First-principles data

Within r²SCAN, a neutral vanadium monovacancy in Mg2InVO6 [No. 146] (calculated in a cell of 40 atoms) is found to have a total magnetic moment per cell of 5.001 Bohr magnetons and a maximum spin magnetic moment on a single atom of 0.687 Bohr magnetons.

A W substitutional on Ge in Zr3GeO8 [No. 121] (substitution level 1/4) was studied in r²SCAN+D3(BJ), where its total magnetic moment per cell equals 2 Bohr magnetons and its maximum spin magnetic moment on a single atom equals 0.984 Bohr magnetons.

An Ag substitutional on In in monoclinic InNbO4 (25% Ag doping) was studied in PBEsol+SOC (remark: doubtful: the cells may be in different spin or electronic states, so their differences needn't come from the stated change), where its total magnetic moment per cell equals 1.984 Bohr magnetons.

Within r²SCAN, a Sn substitutional on Se in zinc blende HgSe [No. 216] (12.5% Sn doping) (remark: doubtful) is found to have a total magnetic moment per cell of 0.312 Bohr magnetons and a maximum spin magnetic moment on a single atom of 0.060 Bohr magnetons.

Within HSE06, a Sr substitutional on La in LaGe2NbO8 [No. 82] (substitution level 1/4) (remark: doubtful) is found to have a total magnetic moment per cell of 0.000 Bohr magnetons and a maximum spin magnetic moment on a single atom of 0.025 Bohr magnetons.

Within PBEsol, a P substitutional on S in AgInGeS4 [No. 82] (substitution level 1/20) is found to have a total magnetic moment per cell of 1 Bohr magnetons and a maximum spin magnetic moment on a single atom of 0.331 Bohr magnetons.

P substituting for O in K2H6PbO6 [R-3] (1 in 24) was studied in PBEsol, where its total magnetic moment per cell equals 1 Bohr magnetons.

A neutral Zn monovacancy (site 4 of 4) in Mg4Zn4S7Se [No. 6] (calculated in a cell of 32 atoms) was studied in SCAN+rVV10, where its total magnetic moment per cell equals 1.998 Bohr magnetons and its maximum spin magnetic moment on a single atom equals 0.457 Bohr magnetons.

N substituting for O (site 1 of 4) in SrSnO3 [C2221] (1 in 24) was studied in PBEsol, where its total magnetic moment per cell equals 1 Bohr magnetons and its maximum spin magnetic moment on a single atom equals 0.583 Bohr magnetons.

A neutral Cd monovacancy (next to 4 Se) in MgCd5S2Se4 [No. 146] (calculated in a cell of 24 atoms) was studied in vdW-DF2 (remark: doubtful: the moment doesn't fit the electron count, so bands are partly filled on this k-mesh), where its total magnetic moment per cell equals 1.53 Bohr magnetons and its maximum spin magnetic moment on a single atom equals 0.196 Bohr magnetons.

Within PBEsol, a neutral Zr monovacancy in CrTi2ZrN4 [No. 139] (calculated in a cell of 32 atoms) (remark: doubtful) is found to have a total magnetic moment per cell of 9.419 Bohr magnetons.

Neutral Sb on the Co site (7-fold site) in Nb4Co5Sb5 [No. 82] (calculated in a cell of 28 atoms) was studied in TM (remark: doubtful: the moment doesn't fit the electron count, so bands are partly filled on this k-mesh), where its total magnetic moment per cell equals 0.859 Bohr magnetons and its maximum spin magnetic moment on a single atom equals 0.179 Bohr magnetons.

Within PBEsol+U, a Se substitutional on Ge in spinel Ni2GeO4 (substitution level 1/8) is found to have a total magnetic moment per cell of 32 Bohr magnetons and a maximum spin magnetic moment on a single atom of 1.688 Bohr magnetons.

Al substituting for Si in a sheet of SiP (1 in 32) was studied in LDA (remark: doubtful), where its total magnetic moment per cell equals 0.423 Bohr magnetons and its maximum spin magnetic moment on a single atom equals 0.024 Bohr magnetons.

A neutral Sb monovacancy in ordered InP0.75Sb0.25 [No. 160] (calculated in a cell of 32 atoms) was studied in r²SCAN+D3(BJ) (remark: doubtful: the moment doesn't fit the electron count, so bands are partly filled on this k-mesh), where its total magnetic moment per cell equals 0.556 Bohr magnetons and its maximum spin magnetic moment on a single atom equals 0.052 Bohr magnetons.

An In substitutional on Zn in Zn3Al2Se6 [No. 146] (16.7% In doping) was studied in PBEsol (remark: doubtful), where its total magnetic moment per cell equals 0.239 Bohr magnetons and its maximum spin magnetic moment on a single atom equals 0.054 Bohr magnetons.

Within PBEsol, an Al substitutional on Sn in SrLaFeSnO6 [No. 7] (substitution level 1/4) (remark: not the ground state) is found to have a total magnetic moment per cell of 19 Bohr magnetons and a maximum spin magnetic moment on a single atom of 3.718 Bohr magnetons.

Within r²SCAN, a Fe substitutional on Al in ordered ZrIn0.5Al0.5 [No. 139] (substitution level 1/8) (remark: doubtful) is found to have a total magnetic moment per cell of 2.598 Bohr magnetons.

A Cd substitutional on Pb (6-fold site) in red lead (Pb3O4) (substitution level 1/12) was studied in r²SCAN (remark: doubtful: the moment doesn't fit the electron count, so bands are partly filled on this k-mesh), where its total magnetic moment per cell equals 1.665 Bohr magnetons and its maximum spin magnetic moment on a single atom equals 0.143 Bohr magnetons.

Within r²SCAN+rVV10, an In substitutional on Fe in LiLa2FeO6 [No. 148] (substitution level 1/4) (remark: not the ground state) is found to have a total magnetic moment per cell of 7 Bohr magnetons and a maximum spin magnetic moment on a single atom of 2.465 Bohr magnetons.

Within r²SCAN, a P substitutional on Mg in MgVO3 [No. 63] (substitution level 1/6) is found to have a total magnetic moment per cell of 7 Bohr magnetons and a maximum spin magnetic moment on a single atom of 1.600 Bohr magnetons.

Ni substituting for Mn in theta-MnN [I4/mmm] (1 in 16) was studied in HSE06 (remark: doubtful), where its total magnetic moment per cell equals 2.671 Bohr magnetons.

Within r²SCAN, a Cd substitutional on In (6-fold site) in Ba2In2O5 [No. 25] (25% Cd doping) (remark: doubtful) is found to have a total magnetic moment per cell of 0.375 Bohr magnetons and a maximum spin magnetic moment on a single atom of 0.084 Bohr magnetons.

Within r²SCAN+rVV10, neutral Sn on the Fe site in LiNbFeSn [No. 216] (calculated in a cell of 32 atoms) (remark: doubtful: the moment doesn't fit the electron count, so bands are partly filled on this k-mesh) is found to have a total magnetic moment per cell of 4.514 Bohr magnetons and a maximum spin magnetic moment on a single atom of 1.385 Bohr magnetons.